First-principles data

We ran r²SCAN on Nb on Ru's site in amorphous Ru50Ti50 (mean over sites) (remark: a learned potential made the glass) and found that its Bader charge of Nb is 0.21 e, its Bader volume of Nb is 17.5 Å³, its magnetic moment of Nb is 0 μB and its distance from Nb to its nearest atom is 2.52 Å.